We ran DFT (r2SCAN) on cubic GaMnV6 (space group Pm-3, #200) and found that its density is 6.78 g/cm³, its energy above competing phases is 27 meV/atom, its cohesive energy is 4.43 eV/atom and its states at Fermi level is 0.55 per eV per atom.

When cubic RhOsSc2 (space group Fm-3m, #225) is calculated with DFT (r2SCAN), the density is 9.67 g/cm³, the energy above competing phases is 22 meV/atom, the cohesive energy is 6.12 eV/atom and the states at Fermi level is 0.48 per eV per atom.